{"formula": "gas-phase ligand-exchange reaction Ir(CH₂CHCH₂)(CO)₃ + Si₂H₆ → IrH(CO)₃ + CH₂CHCH₂SiH₂SiH₃", "xc": "transition-state theory with Eckart tunneling on PBE0-D3(BJ)//ωB97X-D3(BJ)", "remark": "not checked against measurements; part of the path wasn't followed, so the barrier may be higher; one step's saddle wasn't found in DFT", "log10 of the rate constant in cm³ molecule⁻¹ s⁻¹ (100 °C, high-pressure limit)": -27.0, "log10 of the rate constant in cm³ molecule⁻¹ s⁻¹ (200 °C, high-pressure limit)": -24.4, "log10 of the rate constant in cm³ molecule⁻¹ s⁻¹ (300 °C, high-pressure limit)": -22.7, "log10 of the rate constant in cm³ molecule⁻¹ s⁻¹ (400 °C, high-pressure limit)": -21.4}
{"formula": "O⁺ fragment ion production via e⁻ + WO₂S → WOS + O⁺ + 2e⁻ in the gas phase", "xc": "PBE0-D3(BJ)//ωB97X-D3(BJ)", "remark": "not checked against measurements; a ground state's spin is unsure", "thermochemical threshold energy at 0 K [eV]": 20.13}
{"formula": "ruthenium aluminide", "sg": "Pm3̄m, No. 221", "case": "free-standing (111) nanofilm (thickness 1.81 nm), 21-atomic-layer slab, Al termination on both surfaces, 300 K, current ∥ [12̄1]", "xc": "PBEsol + non-self-consistent spin-orbit coupling on rescaled r2SCAN geometries", "remark": "not checked against measurements", "ballistic conductance per width (Fermi level shifted by -0.2 eV) [G₀/nm]": 19.8, "ballistic conductance per width (Fermi level shifted by -0.1 eV) [G₀/nm]": 19.9, "ballistic conductance per width (Fermi level shifted by +0.1 eV) [G₀/nm]": 17.1, "ballistic conductance per width (Fermi level shifted by +0.2 eV) [G₀/nm]": 15.8}
{"formula": "amorphous Si₂N₂O functionalized with NH₂ at 1.7/nm², OH at 3.4/nm² and NH at 3.4/nm²", "case": "Ge2H6 adsorbed, slab cell with a surface area of 1.18 nm²", "xc": "r2SCAN+rVV10", "remark": "one patch of a glass that a learned potential made; the slab has a lower form", "shortest distance from the molecule's H to the surface's H [Å]": 2.08, "net Bader charge of the adsorbed molecule [e]": 0.02}
{"formula": "Ta at the metal/ceramic-type coincidence boundary joining Cu(111) to the Si-terminated (111) face of 3C-SiC", "case": "one solute per 0.72 nm² of interface, lattice-matched at 13:9 surface cells with a 13.9° twist, mismatch strain of -1.4% and -1.4% taken up by SiC", "xc": "DFT (r2SCAN)", "remark": "not checked against measurements; an idealized interface, with no sites tried inside the SiC; the conductor would break within itself first", "free-surface segregation energy from a substitutional site in bulk Cu (negative if bound) (solute on the Cu fracture surface) [eV]": -0.27}
{"formula": "Os", "sg": "P63/mmc", "case": "free-standing 1.19 nm thick (10-10) film, 10 atomic layers, both faces Os-terminated and cut 0.79 Å above the next layer", "xc": "PBEsol on rescaled r2SCAN geometries", "remark": "this method missed its lab check on elements' work functions", "work function [eV]": 5.20}
{"formula": "amorphous-phase Ga₂O₃", "case": "O atom (neighbours Ga at 1.87 Å (which has 4 O), Ga at 1.89 Å (5 O), Ga at 1.89 Å (4 O); 3.48 Å from the defect) at an O vacancy holding two H (charge 0; as two H on metals; the missing O was bonded to 3 Ga; nearest metals Ga at 1.6 Å, Ga at 1.8 Å, Ga at 2.7 Å, Ga at 2.8 Å and Ga at 3.4 Å)", "xc": "DFT (r2SCAN)", "remark": "such values missed their lab check; a learned potential made the glass", "quadrupole coupling C_Q of ¹⁷O [MHz]": 6.49, "field-gradient asymmetry η": 0.31}
{"formula": "InP", "sg": "F-43m", "case": "intrinsic stacking fault on (111), under 3% tensile strain along the plane's normal, counting the work against that constant stress", "xc": "HSE06 on r2SCAN geometries", "step in an electron's potential energy across the fault (going towards the cation face) [eV]": 0.030}
{"formula": "surface reaction CH₂CHCHCH* + O* ⟶ CH₂CHCHC* + OH* on the Rh(111) slab", "xc": "rev-vdW-DF2", "remark": "not checked against measurements", "reaction energy (each species adsorbed separately) [eV]": 0.12}
{"formula": "amorphous In-Ga-Zn oxide (In:Ga:Zn = 1:3:6)", "case": "O atom (bonded to 2 In, 1 Ga and 1 Zn; 2.82 Å from the defect) at interstitial H (charge -1; as a hydroxyl; nearest metals Zn at 2.4 Å, Zn at 2.7 Å, In at 2.7 Å, In at 2.7 Å and In at 2.8 Å)", "xc": "DFT (r2SCAN)", "remark": "such values missed their lab check; a learned potential made the glass; metals trap two of the electrons, and in HSE06 such forms are almost never as stable as charge +1; includes a lasting rearrangement of the glass", "quadrupole coupling C_Q of ¹⁷O [MHz]": -2.10, "field-gradient asymmetry η": 0.51}
{"formula": "isolated neutral Ga–Hf atom pair", "case": "spin-polarized (unrestricted), lowest state found", "xc": "scalar-relativistic r2SCAN", "remark": "spin-contaminated, so the true ground state's may differ", "net number of unpaired spins (2 Å apart)": 1, "net number of unpaired spins (2.2 Å apart)": 1}
{"formula": "amorphous indium-zinc oxide (1:2 In:Zn)", "case": "O atom (bonded to 1 In and 3 Zn at 1.99 to 2.20 Å), pristine, quenched model 2", "xc": "DFT (r2SCAN)", "remark": "such values missed their lab check; a learned potential made the glass", "quadrupole coupling C_Q of ¹⁷O [MHz]": -3.32, "field-gradient asymmetry η": 0.45}
{"formula": "a-SiO₂ (4.1 OH/nm²)", "case": "reaction [C2H3O2]* + Ru(C6H6)(chd) → [C2H3O2]Ru(C6H6)* + chd (Ru(C6H6)(chd) = (benzene)(1,3-cyclohexadiene)ruthenium) at a full inhibitor layer of acetic acid (bound by AcOH + OH* → C2H3O2* + H2O; 3.4 per nm²), cell footprint 1.45 nm², gas pressure set to 10 Pa", "xc": "transition-state theory on rev-vdW-DF2//r2SCAN+rVV10", "remark": "not checked against measurements; from a constrained structure, not a true saddle; one patch of a glass that a learned potential made; the products lie above the transition state; the slab has a lower form; with estimated vibrations", "log10 of the rate constant of the reaction from the adsorbed state in s⁻¹ (250 °C)": -15.9}
{"formula": "amorphous-phase InGaZnO₄", "case": "Zn atom (bonded to 4 O; to 5 O without the defect; 3.68 Å from the defect) at an O vacancy (charge +2; the missing O was bonded to 3 In and 1 Zn; nearest metals In at 2.2 Å, In at 2.4 Å, Zn at 2.5 Å, In at 2.5 Å and Zn at 3.1 Å)", "xc": "DFT (r2SCAN)", "remark": "not checked against measurements; a learned potential made the glass; without the cell's charged background, about 0.2 eV higher per unit of positive charge; with the core hole its sign may differ", "initial-state Zn 1s binding-energy shift (relative to its element's mean in the defect-free film) [eV]": 0.48, "initial-state Zn 1s binding-energy shift (relative to the same atom without the defect) [eV]": 0.32}
{"formula": "In-substituted wurtzite AlN (8.33% cation-site substitution)", "case": "(0001)-oriented film at +2% biaxial strain, single Al₄₄In₄N₄₈ special quasirandom structure", "xc": "r2SCAN+rVV10", "remark": "not checked against measurements", "lattice constant a [Å]": 3.201, "lattice constant c [Å]": 4.975}
{"formula": "bixbyite indium oxide", "case": "pair made of a native O interstitial and a native O interstitial, charge 0, atom: O with 1 O at 1.49 Å and 2 In at 2.09 to 2.18 Å, part of the defect", "xc": "PBEsol ΔSCF on r2SCAN geometries", "remark": "such values missed their lab check", "core-level O 1s binding-energy shift (relative to the perfect crystal) [eV]": 1.51}
{"formula": "WF6 adsorbed on β-Si3N4(0001) with 6.0 NH2 and 6.0 NH per nm²", "case": "coverage 0.67 per nm², intact", "xc": "CCSD(T)-corrected RPA+rSE//r2SCAN+rVV10", "remark": "not checked against measurements", "adsorption energy (negative if bound) [eV]": -0.93}
{"formula": "elementary step *CH₃CH₂CH₂CH → *CH₃CH₂CH₂C + *H on the Ni/Si-terminated (010) facet of NiSi in the cell setting with b < a < c", "xc": "optB88-vdW//rev-vdW-DF2", "remark": "the same calculation in rev-vdW-DF2 missed its lab check", "activation barrier from the adsorbed reactant [eV]": 0.92}
{"formula": "gallium nitride", "case": "Ni-for-Ga substitution, lowest-energy configuration for each charge state", "xc": "hybrid DFT (HSE06)", "remark": "not checked against measurements", "transition level above valence band (0/-1) [eV]": 1.69, "pressure coefficient of the transition level's height above the valence band (0/-1) [meV/GPa]": 15, "pressure coefficient of the transition level's depth below the conduction band (0/-1) [meV/GPa]": 23}
{"formula": "corundum (alumina)", "case": "pair made of the O vacancy and H at an interstitial site, charge -3, atom: Al with 1 H at 1.66 Å, 3 O at 2.00 to 2.59 Å and 4 Al at 2.50 to 2.59 Å, 1.1 Å from the defect", "xc": "PBEsol ΔSCF on r2SCAN geometries", "remark": "such values missed their lab check, which had only other elements", "core-level Al 2p binding-energy shift (relative to the perfect crystal) [eV]": -3.77}
{"formula": "the Σ5 (430)/(100)[001] asymmetric tilt grain boundary in CsCl-type RhAl", "xc": "DFT (r2SCAN)", "shortest Al-Al distance [Å]": 2.62, "shortest Al-Rh distance [Å]": 2.43, "shortest Rh-Rh distance [Å]": 2.63}
{"formula": "lanthanum-doped Hf₀.₅Zr₀.₅O₂, monoclinic P21/c polymorph, 12.5% cation-site substitution, 3.12% of O sites vacant as compensation", "case": "coherent with the (001) plane of the polar phase at 0% biaxial strain, in its own most stable orientation, one SQS supercell (Hf₁₄Zr₁₄La₄O₆₂)", "xc": "r2SCAN+rVV10", "mean Bader charge of La [e]": 2.15, "mean Bader charge of Hf [e]": 2.71, "mean Bader charge of Zr [e]": 2.67, "mean Bader charge of O [e]": -1.35}
{"formula": "TiCl₄* + AlI₂* ⟶ AlClI₂* + TiCl₃* step at the Al-terminated γ-TiAl (110) slab", "xc": "RPBE//rev-vdW-DF2", "remark": "further bonds break past the saddle", "activation barrier from the separately adsorbed reactants [eV]": 0.54}
{"formula": "fault with slip vector ½ × 1/6[112̄] on (111) in a random fcc Al₀.₉₁₇Cu₀.₀₈₃ alloy", "case": "in the absence of segregation", "xc": "DFT (r2SCAN)", "remark": "rough", "expansion normal to the fault [Å]": 0.09}
{"formula": "hafnium oxide", "sg": "Pca2₁, No. 29", "case": "In-for-Hf substitution, at the chemical-potential limit giving the lowest formation energy, Δμ(In) = -2.98 eV, Δμ(Hf) = -9.15 eV (elemental references)", "xc": "r2SCAN with HSE06 band edges", "remark": "not checked against measurements", "formation energy with Fermi level at valence band top (charge +1) [eV]": 1.55, "formation energy with Fermi level at valence band top (charge -1) [eV]": 2.82, "formation energy with Fermi level in mid gap [eV]": -0.22}
{"formula": "surface decomposition of CHOH* to HCO* + H* on the Si termination of tetragonal-phase WSi₂(112)", "xc": "r2SCAN+rVV10//rev-vdW-DF2", "remark": "not checked against measurements; the surface itself rearranges", "reaction energy (each species adsorbed separately) [eV]": -0.69}
{"formula": "gallium arsenide", "case": "Sb-for-Ga substitution, in the q = +2 charge state", "xc": "DFT (r2SCAN)", "remark": "such values missed their lab check, which had only other elements; one k-point can split like atoms by about 0.3 eV", "initial-state Ga 2p binding-energy shift from the perfect crystal (mean over 12 atoms 4.1 Å from the defect's centre) [eV]": 0.51}
{"formula": "reaction Ru(C6H6)(chd)(g) + 16 Al(CH3)2Cl(g) → RuAl2(s) + 6 AlH(CH3)2(g) + 8 Al(CH3)Cl2(g) + 2 C6H6(g) + C2H2(g) + 10 CH3(g)", "case": "chd: 1,3-cyclohexadiene", "xc": "CCSD(T) with measured sublimation enthalpies and rev-vdW-DF2's formation energy of the solid", "reaction enthalpy at 298 K [eV]": 20.79}
{"formula": "polar o-Hf₀.₂₅Zr₀.₇₅O₂ with 3.12% of the cations replaced by Ce", "case": "zero stress, one Zr₂₄Hf₇CeO₆₄ special quasirandom structure (SQS)", "xc": "DFT (LDA)", "remark": "not checked against measurements", "Hill bulk modulus [GPa]": 226, "Hill shear modulus [GPa]": 110}
{"formula": "aqueous [Ru(NH₂OH)(H₂O)₅]²⁺ ion", "case": "octahedral, singlet, ligand bound by 1 amine N, protonated at O on N; ligand, in any protonation state: hydroxylamine", "xc": "ωB97M-V/SMD//B3LYP-D4 with no outer waters", "intrinsic atomic orbital charge on Ru [e]": 0.90, "intrinsic atomic orbital charge on the NH2OH ligand [e]": 0.26, "mean intrinsic atomic orbital charge per water ligand [e]": 0.17, "intrinsic atomic orbital charge on the most positive H [e]": 0.437}
{"formula": "the gas-phase dissociation AsH2Me → AsH2 + CH3", "xc": "B2GP-PLYP-D3(BJ)//ωB97X-D3(BJ)", "remark": "not checked against measurements", "bond dissociation energy at 0 K [eV]": 2.58}
{"formula": "gas-phase dissociative ionization e⁻ + VO(OMe)3 → V(OMe)3⁺ + O + 2 e⁻", "xc": "B2GP-PLYP-D3(BJ)//ωB97X-D3(BJ)", "remark": "not checked against measurements", "thermochemical threshold energy at 0 K [eV]": 13.20}